Computed values

| compound | case | theory | remark | q(E<sub>F</sub> = E<sub>VBM</sub>), a-InGaZnO<sub>4</sub> [e] | stable defect charge for the Fermi level at the bottom of the conduction band of amorphous InGaZnO<sub>4</sub> [e] |
|---|---|---|---|---|---|
| Ga on Si's site near the interface of amorphous SiO2 on amorphous InGaZnO4 | 0.3 Å into the amorphous SiO2 from interface 2, at a site bonded to 4 O | HISS | one site in one model; shallow levels aren't counted | 1 | -1 |